Calculations on Al in place of one Si atom 2.7 Å below the Si-terminated hexagonal MoSi2(10-11) surface with BEEF-vdW on rescaled rev-vdW-DF2 geometries (remark: the same calculation in rev-vdW-DF2 missed its lab check on pure metals) yield a ΔE_sub (Al from Al(s), Si to Si(s)) of 0.07 eV and a seg. energy (ref. like site at depth 4.5 Å, negative favors this site) of -0.01 eV.
With r2SCAN+rVV10 on rescaled rev-vdW-DF2 geometries, we obtain for one S-for-Si substitution 3.1 Å deep in C54-type TiSi₂(111) with Si termination (axis convention a < b < c) (remark: the same calculation in rev-vdW-DF2 missed its lab check on pure metals; the clean surface is partly reconstructed) an energy to replace one silicon atom with sulfur, using gaseous H₂S minus H₂ as the source and solid silicon as the sink of 0.10 eV and a seg. energy (ref. like site at depth 4.4 Å, negative favors this site) of 0.02 eV.
With BEEF-vdW on rescaled rev-vdW-DF2 geometries, we obtain for Mo in place of one Al atom 4.3 Å below the Al/Rh-terminated RhAl(110) surface (remark: the same calculation in rev-vdW-DF2 missed its lab check on pure metals) a ΔE_sub (Mo from Mo(s), Al to Al(s)) of 3.47 eV.
Calculations on substitutional N at a lattice site 2.2 Å below the stepped Ir(211) surface (N shifts off the site during geometry optimization) with RPBE on rescaled rev-vdW-DF2 geometries (remark: the same calculation in rev-vdW-DF2 missed its lab check on pure metals; metastable, as the impurity lies over 1 eV lower away from the site) yield a substitutional incorporation energy (N source: gaseous NH₃ minus 3/2 H₂, Ir sink: crystalline Ir) of 4.11 eV and a seg. energy (ref. like site at depth 4.6 Å, negative favors this site) of -0.64 eV.
Calculations on substitutional As at a lattice site 0.7 Å below the stepped Rh(211) surface with r2SCAN+rVV10 on rescaled rev-vdW-DF2 geometries (remark: the same calculation in rev-vdW-DF2 missed its lab check on pure metals; the slab may have a lower magnetic state) yield a substitutional incorporation energy (As source: gaseous AsH₃ minus 3/2 H₂, Rh sink: crystalline Rh) of -2.34 eV and a seg. energy (ref. like site at depth 4.5 Å, negative favors this site) of -1.71 eV.
With RPBE on rescaled rev-vdW-DF2 geometries, we obtain for substitutional Pt at a lattice site 0.8 Å below the stepped Ru(101̄5) surface (remark: the same calculation in rev-vdW-DF2 missed its lab check on pure metals) a ΔE_sub (Pt from Pt(s), Ru to Ru(s)) of -0.52 eV and a seg. energy (ref. like site at depth 3.9 Å, negative favors this site) of -0.51 eV.
With RPBE on rescaled rev-vdW-DF2 geometries, we obtain for a single phosphorus solute atom on a substitutional site 5.4 Å below the (100) surface of copper (remark: the same calculation in rev-vdW-DF2 missed its lab check on pure metals) a substitutional incorporation energy (P source: gaseous PH₃ minus 3/2 H₂, Cu sink: crystalline Cu) of 0.28 eV.
Calculations on substitutional Al at a top-layer Si site of Ni/Si-terminated NiSi(010) (lattice constants ordered b < a < c) with RPBE on rescaled rev-vdW-DF2 geometries (remark: the same calculation in rev-vdW-DF2 missed its lab check on pure metals) yield a ΔE_sub (Al from Al(s), Si to Si(s)) of -0.18 eV and a seg. energy (ref. like site at depth 5.0 Å, negative favors this site) of -0.15 eV.
Calculations on the N_Si defect 5.0 Å beneath the Si/Ti-terminated (210) surface of TiSi (axes b < c < a) with rev-vdW-DF2 (remark: this method missed its lab check on pure metals) yield a substitutional incorporation energy (N source: gaseous NH₃ minus 3/2 H₂, Si sink: crystalline Si) of 1.20 eV.
With RPBE on rescaled rev-vdW-DF2 geometries, we obtain for a single Ga_Al defect in the first atomic layer of RuAl(110) (Al/Ru termination) (remark: the same calculation in rev-vdW-DF2 missed its lab check on pure metals) a substitutional incorporation energy (Ga source: gaseous GaH₃ minus 3/2 H₂, Al sink: crystalline Al) of -0.89 eV and a seg. energy (ref. like site at depth 4.2 Å, negative favors this site) of -0.48 eV.
With RPBE on rescaled rev-vdW-DF2 geometries, we obtain for a single fluorine solute atom on a substitutional site 5.2 Å below the (111) surface of molybdenum (F shifts off the site during geometry optimization) (remark: the same calculation in rev-vdW-DF2 missed its lab check on pure metals) a reaction energy for substituting F for Mo, consuming HF(g) and yielding ½ H₂(g) and Mo(s) of 4.14 eV.
With RPBE on rescaled rev-vdW-DF2 geometries, we obtain for Zn in place of one Si atom 2.7 Å below the Si-terminated IrSi(011) surface (axes b < a < c) (remark: the same calculation in rev-vdW-DF2 missed its lab check on pure metals) a ΔE_sub (Zn from Zn(s), Si to Si(s)) of 1.64 eV and a seg. energy (ref. like site at depth 4.5 Å, negative favors this site) of -0.08 eV.